Task: estimate the HSEsol result for the V₁₁Pt(001) surface (space group Immm) (6.2 Å film).
Answer: work function Φ 4.92 eV

Task: estimate the HSE06 result for the (10-10) surface of Zr3Ru2NiGa3 (space group P-62m) (6.1 Å film).
Answer: work function Φ 3.64 eV

Task: estimate the PBEsol result for the Sc₂Zn₃Al(101̄0) surface (space group P6₃/mmc) (9.1 Å film).
Answer: work function Φ 3.54 eV

Task: estimate the PBEsol result for a film with its surfaces parallel to the (101̄0) planes of MgLaPd₂Ge₂ (about 8 Å thick (on the ordered crystal's own axes)).
Answer: work function Φ 4.56 eV

Q: What does PBEsol give for the Ta₃Nb₄Mn(110) surface (space group P4/mmm) (4.5 Å film)?
A: The work function Φ is 4.47 eV.

Q: What does HSE12 give for the V₃GaC(110) surface (space group Cmcm) (5.7 Å film)?
A: The work function Φ is 3.47 eV.

Q: What does GAM give for the Nb₅IrRh₄(110) surface (space group P4/mmm) (6.0 Å film)?
A: The work function Φ is 4.17 eV.

Q: What does PBEsol give for the ThZn₄(100) surface (space group I4/mmm) (8.4 Å film)?
A: The work function Φ is 4.01 eV.

Q: What does HSE12 give for the Sn₂HgBi₂(001) surface (space group P1̄) (23.0 Å film)?
A: The work function Φ is 4.20 eV.

Q: What does LDA give for the ZrTi₂C₃(110) surface (space group I4/mmm) (4.4 Å film) (remark: doubtful)?
A: The work function Φ is 3.85 eV.

Task: estimate the r2SCAN result for the Au₅In₂(001) surface (space group C2/c) (3.8 Å film).
Answer: work function Φ 3.81 eV

Q: What does HSE06 give for the TaGa₂Al(100) surface (space group I4/mmm) (15.2 Å film)?
A: The work function Φ is 4.26 eV.

Task: estimate the r2SCAN result for the ScZrInGa(110) surface (space group P4mm) (4.3 Å film).
Answer: work function Φ 3.66 eV

Q: What does PBEsol give for the Ta₃TiC₄(100) surface (space group I4/mmm) (11.0 Å film)?
A: The work function Φ is 3.69 eV.

Task: estimate the LDA result for the MoRh₂Co(100) surface (space group I4/mmm) (3.8 Å film).
Answer: work function Φ 4.74 eV

Q: What does r2SCAN give for the ordered Hf₀.₅Zr₀.₅Sb₀.₅As₀.₅(112̄0) surface (space group P3̄m1) (7.7 Å film)?
A: The work function Φ is 4.10 eV.

Task: estimate the r2SCAN+SOC result for the (001) surface of MoPd12 (space group Im-3) (7.3 Å film).
Answer: work function Φ 4.91 eV

Task: estimate the HISS+SOC result for the (001) surface of TaNb2 (space group I4/mmm) (9.8 Å film).
Answer: work function Φ 3.66 eV

Q: What does HSE06 give for the (110) surface of Hf2RuRh (space group Fm-3m) (6.8 Å film)?
A: The work function Φ is 4.26 eV.

Task: estimate the optB88-vdW result for the (010) surface of LaY5As6 (space group C2/m) (18.5 Å film).
Answer: work function Φ 4.02 eV

Q: What does r2SCAN+rVV10 give for the NiSn₂(010) surface (space group Pnma) (4.0 Å film)?
A: The work function Φ is 4.59 eV.

Task: estimate the PBEsol result for the La₂PdO₂(100) surface (space group I4/mmm) (9.9 Å film).
Answer: work function Φ 2.71 eV

Task: estimate the r2SCAN result for the LaYPd₂In₄(010) surface (space group Amm2) (11.4 Å film).
Answer: work function Φ 3.87 eV

Task: estimate the r2SCAN result for the Au₈Ag(110) surface (space group I4/mmm) (6.1 Å film).
Answer: work function Φ 5.04 eV

Q: What does r2SCAN+rVV10 give for a 2D sheet of Ag₂TcI₆ (space group R3̄) (2 layers)?
A: The work function Φ is 5.67 eV.

Q: What does PBEsol give for the (001) surface of RuAl2 (space group Fddd) (6.6 Å film)?
A: The work function Φ is 4.54 eV.

Q: What does r2SCAN give for the scandium monosulfide(112̄0) surface (space group P6₃/mmc) (7.2 Å film)?
A: The work function Φ is 2.97 eV.

Q: What does SOGGA give for the (100) surface of Ir5Co4 (space group I4/mmm) (7.8 Å film) (remark: not the ground state)?
A: The work function Φ is 4.64 eV.

Task: estimate the optB88-vdW result for the CaLaRh₄In₂(112̄0) surface (space group P6̄m2) (6.8 Å film).
Answer: work function Φ 3.89 eV

Q: What does optB88-vdW give for the LaTaGe(100) surface (space group P4/nmm) (8.1 Å film)?
A: The work function Φ is 2.89 eV.

Task: estimate the r2SCAN+SOC result for the Ca₆Pd₅Ag(010) surface (space group Cmmm) (22.3 Å film).
Answer: work function Φ 2.87 eV

Q: What does r2SCAN give for the FeCo₃Pd₂(112̄0) surface (space group P3m1) (6.5 Å film)?
A: The work function Φ is 4.44 eV.